Simulation summary

formula; case; theory; remark; ¹¹⁵In isotropic hyperfine constant [MHz]; anisotropic ¹¹⁵In hyperfine interaction constant b (A∥ = a + 2b) [MHz]
bixbyite In2O3; complex of a nitrogen substitutional on oxygen and a zinc substitutional on indium, charge +2, spin 1, on the In site with 6 O at a mean 2.19 Å, about C1 symmetry, nucleus: In with 5 O at 2.09 to 2.18 Å, 2.68 Å from the atom with the most spin; r2SCAN on HSE06 geometries; the isotropic part lacks core polarization; -18.4; 4.50